First-principles data

Task: estimate the r2SCAN+rVV10 result for a Cl atom (bonded to 3 Mo of the surface; one of 2 alike) of reacted TaCl5 (split into Cl3Ta (on Mo) and 2 × Cl (on Mo)) on Mo(110) (clean surface) (surface concentration Γ = 0.89 nm⁻²) (remark: other products may be lower).
Answer: shortest adsorbate–surface Cl–Mo distance 2.52 Å, length of the longest bond from chlorine to surface molybdenum 2.55 Å and height relative to the topmost heavy atom of the surface before adsorption 1.9 Å